Simulation summary

1. SrPd5 (P6/mmm): r2SCAN with the RPA's correction RPA-corrected mean E_vac for a set of vacancies 1.37 eV
2. HfPd2Au (I4/mmm): r2SCAN with the RPA's correction RPA-corrected mean E_vac for a set of vacancies 1.98 eV
3. YAu2 (I4/mmm): r2SCAN with the RPA's correction RPA-corrected mean E_vac for a set of vacancies 1.71 eV
4. Sr2IrAl (R3m): r2SCAN+rVV10 with the RPA's correction RPA-corrected mean E_vac for a set of vacancies 1.48 eV
5. B2 nickel beryllide: r2SCAN with the RPA's correction RPA-corrected mean E_vac for a set of vacancies 1.06 eV
6. CsAu5 (P6/mmm): r2SCAN with the RPA's correction RPA-corrected mean E_vac for a set of vacancies 0.88 eV
7. orthorhombic palladium monosilicide: r2SCAN with the RPA's correction RPA-corrected mean E_vac for a set of vacancies 1.00 eV
8. HfPd2Cu (I4/mmm): r2SCAN with the RPA's correction RPA-corrected mean E_vac for a set of vacancies 2.01 eV
9. TiPd3 (P6_3/mmc): r2SCAN with the RPA's correction RPA-corrected mean E_vac for a set of vacancies 2.00 eV
10. ZrAl (P4/mmm): r2SCAN with the RPA's correction RPA-corrected mean E_vac for a set of vacancies 1.85 eV
11. LaPt (P63/mmc): r2SCAN with the RPA's correction RPA-corrected mean E_vac for a set of vacancies 1.94 eV
12. ScHf (P-6m2): r2SCAN with the RPA's correction RPA-corrected mean E_vac for a set of vacancies 2.48 eV
13. ScAu2 (I4/mmm): r2SCAN with the RPA's correction RPA-corrected mean E_vac for a set of vacancies 1.86 eV
14. NbAu2 (I4/mmm): r2SCAN with the RPA's correction RPA-corrected mean E_vac for a set of vacancies 1.87 eV
15. BaPt (P63/mmc): r2SCAN with the RPA's correction RPA-corrected mean E_vac for a set of vacancies 1.57 eV
16. PdAu3 (I4/mmm): r2SCAN with the RPA's correction RPA-corrected mean E_vac for a set of vacancies 1.18 eV
17. L12 ScPt3: r2SCAN with the RPA's correction RPA-corrected mean E_vac for a set of vacancies 2.11 eV
18. Cu3Au-type MnNi3: r2SCAN with the RPA's correction RPA-corrected mean E_vac for a set of vacancies 1.90 eV
19. CrB-type CaSi (Cmcm): r2SCAN with the RPA's correction RPA-corrected mean E_vac for a set of vacancies 1.38 eV
20. Pt3Al (Pm-3m): r2SCAN with the RPA's correction RPA-corrected mean E_vac for a set of vacancies 1.66 eV
21. TmPt (P6_3/mmc): r2SCAN with the RPA's correction RPA-corrected mean E_vac for a set of vacancies 2.12 eV